Calculations on RuO4/Ru(10-15) with detailed balance with unit sticking on rev-vdW-DF2 (remark: this method missed its lab check on binding energies) yield a log10 of the desorption rate constant in s⁻¹ (200 °C) of -52.1, a log10 of the desorption rate constant in s⁻¹ (300 °C) of -40.0 and a log10 of the desorption rate constant in s⁻¹ (400 °C) of -31.6.

Calculations on an In atom (bonded to 5 O; to 6 O without the defect; 2.78 Å from the defect) at interstitial H (charge -1; as H on metal; nearest metals In at 1.8 Å, Zn at 2.0 Å, In at 2.8 Å, In at 2.9 Å and Ga at 2.9 Å) in amorphous mixed oxide of indium, gallium and zinc in the atomic proportions 2:1:1 with r²SCAN (remark: not checked against measurements; a learned potential made the glass; usually not the lowest form at this charge; without the cell's charged background, about 0.2 eV higher per unit of positive charge; with the core hole its sign may differ) yield an initial-state In 1s binding-energy shift (relative to its element's mean in the defect-free film) of 0.27 eV and an initial-state In 1s binding-energy shift (relative to the same atom without the defect) of -0.09 eV.

With RPBE//rev-vdW-DF2, we obtain for the conversion of adsorbed Al(CH3)3Cl and adsorbed Ti(CH3)Cl2 into adsorbed Ti(CH3)2Cl2 and adsorbed Al(CH3)2Cl on Al-terminated Al3Ti(110) (remark: the saddle is only one stage's, and another may be higher; DFT didn't follow the whole path) an activation barrier from the separately adsorbed reactants of 0.37 eV.

Calculations on SiI3N(CH3)2(ads) → SiI2N(CH3)2(ads) + I(ads) on Si-terminated Mo3Si(110) with rev-vdW-DF2 (remark: not checked against measurements; an adsorbate has partly split) yield a reaction energy (each species adsorbed separately) of -1.47 eV.